First-principles data

Q: What does LAK with a full core hole on r2SCAN geometries give for an O atom (neighbours Zn at 1.89 Å (which has 4 O), Ga at 1.92 Å (4 O), Ga at 2.09 Å (6 O), In at 2.18 Å (6 O)) in InGaZnO4 in the amorphous state (defect-free, melt-quenched sample 6, broadened by 1 eV, energy scale aligned to the experimental peak of ZnO) (remark: such values missed their lab check; a learned potential made the glass)?
A: The O K-edge absorption threshold (taken at a cross-section of 0.25 Mb) is 532.87 eV, the centroid energy of the O K-edge absorption spectrum between 528 and 548 eV is 538.72 eV, the O K-edge XAS peak position (1st of 4 peaks) is 534.8 eV, the energy of the 2nd of 4 maxima in the oxygen K-edge X-ray absorption spectrum is 538.7 eV, the O K-edge absorption peak energy (3rd of 4 peaks) is 541.1 eV and the oxygen K-edge absorption peak energy (4th of 4 peaks) is 546.5 eV.